Simulation summary

Compound & Space group & System & Method & Average nearest-neighbour interatomic distance [Å] & Shortest center-to-vertex distance in the Bi coordination polyhedron [Å] & Maximum first-shell bond length around bismuth [Å] \\
\hline
K2AgBi & Cmcm & +1.5% uniaxial strain along [100], other dimensions held & PBE & 3.266 & 2.820 & 2.820 \\